Calculated properties

## MoBr4 on Si-terminated tetragonal MoSi2(112) with 7.3 preadsorbed H atoms per nm², slab area 1.24 × 10⁻¹⁴ cm² per cell
rev-vdW-DF2 results
remark: this method missed its lab check on clean surfaces; the surface itself rearranges; the layer rearranges into a higher form than its reference, and a lower one may exist
E_ads (negative if bound): -1.87 eV

## gaseous La(NEtMe)2(OH), name: bis(ethylmethylamido)(hydroxo)lanthanum
ωB97X-D3(BJ) results
net atomic charge of lanthanum in the Hirshfeld scheme: 0.86 e
Hirshfeld charge on each ethylmethylamido ligand: -0.25 e
Hirshfeld charge on the hydroxyl group: -0.36 e

## antiferrodistortive SrTiO3, Co replacing Ti (Co_Ti), total magnetic moment 4 μB for q = -1 and 3 μB for q = -2
HISS + one-dimensional multiphonon theory with HSE06 coupling results
remark: depends on the cell's size; may include a distortion of the host itself; such values missed their lab check badly, and real capture can be far faster
electron capture cross section by direct multiphonon emission at 300 K for the defect in charge state -1: 1.7e-17 cm²

## bare monoclinic ZrO2(-111), Cl atom (bonded to Si) of intact adsorbed SiHCl3, coverage 0.75 per nm²
r2SCAN+rVV10 results
remark: at best metastable, as a reacted form is lower
bond length d(Cl-Si): 2.09 Å
height relative to the topmost heavy atom of the surface before adsorption: 3.1 Å

## Al(N(CH3)2)3 adsorbed on Al/Ni-terminated NiAl(110) precovered with 4.3 N(CH3)2 per nm², slab area 1.64 × 10⁻¹⁴ cm² per cell
optB88-vdW//rev-vdW-DF2 results
remark: the same calculation in rev-vdW-DF2 missed its lab check on clean surfaces; the search may have missed a lower arrangement of the layer
E_ads (negative if bound): -0.90 eV

## bare Al(111) surface, C atom (in C12H10Co2O6; bonded to C, O and Co, and to Al of the surface; one of 2 alike) of reacted dicobalt hexacarbonyl tert-butylacetylene (rearranged), coverage = 0.91/nm2
RPBE ΔSCF on r2SCAN+rVV10 geometries results
remark: not checked against measurements; other products may be lower
core-level C 1s binding-energy shift (relative to C bonded to O and Co in gaseous CCTBA, a mean over 6 such atoms, after adding the adsorbate-free surface's work function): -4.00 eV

## amorphous Al2O3 with 7.2 OH per nm², O atom (bonded to C and Si; one of 3 alike) of intact adsorbed Si(OEt)4, coverage 0.45 per nm²
PBEsol ΔSCF on r2SCAN+rVV10 geometries results
remark: its lab check passed, but had no case like this; one small patch, and a learned potential made the glass; the surface is metastable, as it has a lower form
O 1s binding energy (referenced to the vacuum level of the adsorbate-free surface, calibrated to one measured line): 538.06 eV
O 1s core-level shift with respect to the substrate line: 2.02 eV

## aminated monoclinic HfO2(001), with 3.8 bridging NH2 and 3.8 bridging OH per nm², F atom (in F5W; bonded to W; accepting an H bond from N, accepting an H bond from O; one of 4 alike) of reacted WF6 (split into F5H2NW (with NH2 from the slab, on Hf and O) and F (on Hf)), coverage 0.95 per nm²
r2SCAN+rVV10 results
remark: the surface is metastable, as it has a lower form; other products may be lower
bond length d(F-W): 1.93 Å
H···A contact length of the accepted hydrogen bond (D = O): 1.78 Å
H···A contact length of the accepted hydrogen bond (D = N): 1.98 Å
height relative to the topmost heavy atom of the surface before adsorption: 1.6 Å

## wurtzite AlN [P63mc], Cr on Al's site, neutral, 3 unpaired electrons, 1e20 defects/cm³
r2SCAN + T-matrix and Boltzmann transport results
remark: this method missed its lab check; leaves out scattering by the defect's spin or reorientation
κL (⊥ c, 300 K): 142 W/m-K
lattice contribution to the thermal conductivity in the c direction at 300 K: 149 W/m-K

## ZB InP, pair made of C replacing P and Cd replacing In (C_P–Cd_In), charge -1, spin 1/2, about C3v symmetry, nucleus: C with 3 In at 2.23 Å, part of the defect and with the most spin
HSE06 hybrid DFT results
smallest-magnitude principal value of the ¹³C hyperfine tensor: 21.9 MHz
intermediate-magnitude principal value of the ¹³C hyperfine tensor: 21.9 MHz
largest-magnitude principal component of the carbon-13 HFC tensor: 180 MHz
core spin-polarisation contribution to the ¹³C Fermi contact term: -64.7 MHz

## reaction of the OH⁻ anion with Cd(OH)(H2O)2–SH (model compound for CdS) that cleaves the Cd–S linkage in water, explicit solvation by 3 extra waters, 1 molar etchant, hydrolytic mechanism
PBE0-D3(BJ)/SMD//B3LYP-D4 results
remark: this method missed its lab check; includes the metal's uptake of water; the metal may hold too few waters
complexation free energy at 25 °C (reactant complex minus separated reactants): -19.8 kJ mol⁻¹
transition-state free energy relative to infinitely separated reactants at 25 °C (Cd–O bond forms as Cd–S bond breaks): 42.0 kJ mol⁻¹
ΔGPC relative to isolated reactants (T = 25 °C): 35.9 kJ mol⁻¹

## interstitial H near the interface of amorphous SiO2 on monolayer MoS2, 0.4 Å into the monolayer MoS2 from interface 1, bonded to 1 O at charge +1, bonded to 1 S at charge -1
HSE06+D3(BJ) results
remark: one site in one model; a metastable level; this method missed its lab check
defect level (0/-1) above the valence band edge of monolayer MoS2: 1.80 eV
adiabatic (0/-1) trap level below the monolayer MoS2 conduction band: 0.32 eV
(0/-1) charge transition level above the a-SiO2 VBM: 4.50 eV
trap depth below the conduction band of amorphous SiO2, 0/-1 transition: 2.98 eV

## interstitial O near the interface of amorphous HfO2 on amorphous InGa3Zn2O8, 3.1 Å into the amorphous HfO2 from interface 1, bonded to 1 Hf + 2 O at charge +2, bonded to 4 Hf at charge -2
HSE06 hybrid DFT results
remark: one site in one model; the defect moves or rebonds away from this site; this method missed its lab check
(+1/0) charge transition level above the a-InGa3Zn2O8 VBM: 1.79 eV
trap depth below the conduction band of amorphous InGa3Zn2O8, +1/0 transition: 1.07 eV
(+1/0) charge transition level above the a-HfO2 VBM: 1.27 eV
trap depth below the conduction band of amorphous HfO2, +1/0 transition: 4.29 eV

## ScF3(100) at its fivefold site, ligand transfer F* + AlCl(CH3)2 → CH3* + AlFCl(CH3), which hands CH3 to a top Sc atom (originally bonded to 5 F; already with 2 CH3 in place of as many F), periodic surface cell, 1.62 nm² in area
ωB97M-V//r2SCAN+rVV10 results
remark: not checked against measurements; a ligand lies under the surface in that form
reaction energy ΔE = E(separated products) − E(separated reactants), lowest-energy surface structure found: 0.72 eV

## MgO [Fm-3m, cubic], pair made of Sc replacing Mg and a Mg-site vacancy (Sc_Mg–V_Mg), charge +1, spin 1, about C2v symmetry, nucleus: O with 5 Mg at 2.04 to 2.08 Å, 3.04 Å from the atom with the most spin, mean of 2 alike
PBEsol on HSE06 geometries results
remark: HSE06, which gave the structure, may spread the hole too far
Fermi contact hyperfine coupling a_iso of ¹⁷O: -3.87 MHz
electron–nuclear dipolar coupling constant T for ¹⁷O (A∥ = A_iso + 2T): -9.87 MHz
CQ(¹⁷O): -1.57 MHz
N↑ − N↓ in the atom's Voronoi cell: 0.154 electrons

## gallium zinc oxide (amorphous, 1 Ga per 5 Zn), O atom (bonded to 1 Ga and 2 Zn; 3.50 Å from the defect) at an O vacancy holding one H (charge +1; as H on metal; the missing O was bonded to 1 Ga and 3 Zn; nearest metals Ga at 1.8 Å, Zn at 2.0 Å, Zn at 2.5 Å, Zn at 2.7 Å and Ga at 3.2 Å)
r2SCAN meta-GGA results
remark: not checked against measurements; a learned potential made the glass; without the cell's charged background, about 0.2 eV higher per unit of positive charge; with the core hole its sign may differ
O 1s BE shift (initial state only) vs. mean O BE of the defect-free film: -0.33 eV
O 1s binding energy shift in the initial-state approximation, relative to the same atom without the defect: -0.25 eV

## Al vacancy near the interface of SiO2 deposited on the polar faces of Al0.25Ga0.75N, d = 1.4 Å from interface 2 into Al0.25Ga0.75N, (000-1) N-face of Al0.25Ga0.75N abutting SiO2, NN: 4 N
HSE06 hybrid DFT results
remark: one site in one model; the defect moves or rebonds away from this site; this method missed its lab check
isotropic N-14 hyperfine coupling constant of the atom with the largest spin density, charge state +1: 57.7 MHz

## gas-phase silylation Mo((CH3)3CN)2Cl2 + Si2H6 → Mo((CH3)3CN)2(SiH3)Cl + SiH3Cl
ωB97X-D3(BJ) results
entropy change from separated reactants to the transition state on the singlet potential energy surface at 298 K and 1 bar: -198.2 J/(mol K)
vibrational zero-point component of Δ‡H on the singlet PES referenced to the separated reactants: 11.4 kJ mol⁻¹

## TiN(111) with NH adsorbed at 100% of the lattice positions that the next N atoms would occupy, N atom (bonded to N and 3 Ti of the surface) of adsorbed atomic N, coverage = 1.08/nm2
RPBE ΔSCF on r2SCAN+rVV10 geometries results
remark: its lab check passed, but had no case like this; an idealized termination; a bond of the surface opens
N 1s core-level binding energy relative to EF (calibrated against one experimental peak): 397.45 eV
N 1s core-level shift with respect to the substrate line: 0.23 eV

## V_O + 2 N (replacing 2 O beside the vacancy) near the a-InGaZnO4/a-SiO2 interface (model no. 2), at a depth of 1.3 Å in amorphous InGaZnO4 from interface 2
r2SCAN meta-GGA results
remark: one site in one model; shallow levels aren't counted; the defect moves or rebonds away from this site; includes a wider rearrangement of the stack; a more oxidized form may be more stable
stable charge state at the VBM of amorphous InGaZnO4: 6 e

## wurtzite GaN [P63mc], Ca on Ga's site next to interstitial H, charge +1, spin 1/2, about C1 symmetry, nucleus: Ga with 4 N at 1.93 to 1.95 Å, 4.69 Å from the atom with the most spin
HSE06 hybrid DFT results
N↑ − N↓ in the atom's Voronoi cell: 0.003 electrons
site-projected net spin of s character (PAW sphere): -0.001 electrons
PAW-sphere p spin population of the atom: 0.004 electrons
Nd↑ − Nd↓ in the atom's PAW sphere: 0.002 electrons

## amorphous InGaZnO_x (In/Ga/Zn molar ratio 3/1/1), Zn atom (bonded to 4 O; 3.26 Å from the defect) at interstitial H (charge -1; as a hydroxyl; nearest metals Ga at 2.5 Å, In at 2.6 Å, In at 2.7 Å, Zn at 2.8 Å and In at 2.8 Å)
r2SCAN meta-GGA results
remark: not checked against measurements; a learned potential made the glass; it may ionize in a larger cell; metals trap two of the electrons, and in HSE06 such forms are almost never as stable as charge +1; without the cell's charged background, about 0.2 eV higher per unit of positive charge; with the core hole its sign may differ
Zn 1s BE shift (initial state only) vs. mean Zn BE of the defect-free film: -0.01 eV
Zn 1s binding energy shift in the initial-state approximation, relative to the same atom without the defect: 0.21 eV

## pristine Ru(0001), band of the rock of CH2 bonded to C and Zn (one mode per cell) at the reacting site after the step ZnEt2 → ZnEt* + Et*, computational cell 1.0 nm² in area
rev-vdW-DF2 results
remark: such values missed their lab check in r2SCAN+rVV10; the product may have lower forms
harmonic wavenumber: 596 cm⁻¹

## 4-layer WS2 with AbA BaB AbA BaB stacking, stacking notation starts at the bottom, capitals mark anions
rev-vdW-DF2 results
remark: not checked against measurements; this method probably binds layers somewhat too strongly
interlayer binding energy per van der Waals gap: 22.83 meV/Å^2

## hexagonal La2O3 [P-3m1], Ge on La's site next to interstitial H, charge +1, spin 1/2, about Cs symmetry, nucleus: O with 1 H at 0.98 Å and 5 La at 2.58 to 2.85 Å, 3.28 Å from the atom with the most spin
DD-PBE0 on HSE06 geometries results
remark: this charge is never the stable one
Fermi contact hyperfine coupling a_iso of ¹⁷O: -14.8 MHz
electron–nuclear dipolar coupling constant T for ¹⁷O (A∥ = A_iso + 2T): -3.73 MHz
CQ(¹⁷O): -7.02 MHz
N↑ − N↓ in the atom's Voronoi cell: 0.020 electrons

## Ag [Fm-3m, cubic], ruthenium impurity atoms dissolved
r2SCAN meta-GGA results
remark: this method missed its lab check on differences between solutes
equilibrium vacancy-mechanism diffusion activation energy Q, measured from its lowest-energy site: 1.91 eV

## gas-phase ion-pair formation e⁻ + Si(OMe)3(dmp) → Si(OMe)3⁻ + dmp⁺ (rearranged) + e⁻, dmp: 3-dimethylaminopropyl
ωB97M-V//ωB97X-D3(BJ) results
remark: not checked against measurements
0 K thermochemical limit for the reaction: 7.54 eV

## gaseous VCp(OH), name: (cyclopentadienyl)(hydroxo)vanadium
ωB97M-V without VV10//ωB97X-D3(BJ) results
μ_tot: 0.12 D

## gas-phase reaction SiF3OCH3 + CH3OH → SiF2(OCH3)2 + HF
ωB97X-D3(BJ) results
R_Si–F (reacting bond in reactant 1): 1.57 Å
Mayer bond index for the Si-F bond that reacts in the first reactant: 1.19
Hirshfeld charge of Si in the first reactant: 0.64 e
separation between the H and O atoms of the second reactant's reacting bond: 0.96 Å
second-reactant Mayer bond order for the H–O bond that undergoes reaction: 0.98

## transition state of the gas-phase ligand exchange Pt(CH3)2(cod) + SiH(CH3)3 → PtH(CH3)(cod) + Si(CH3)4, singlet path, step 2 of 2; cod: 1,5-cyclooctadiene
ωB97X-D3(BJ) results
Si–C separation for the bond created by the reaction: 2.05 Å
Si-C Mayer bond order (bond formed by the reaction): 0.85

## polar orthorhombic (Pca21) HfO2 with Mg on 6.25% of the cation sites and Mo on 6.25% of the cation sites, stress-free, one quasi-random Hf28Mg2Mo2O64 cell
HSE06 hybrid DFT results
remark: not checked against measurements
average high-frequency dielectric constant ε∞: 4.52

## Al3Ni [Pnma], rearranged defect that replaces one Al with O
r2SCAN meta-GGA results
Δr(O, nearest ideal Al site): 1.54 Å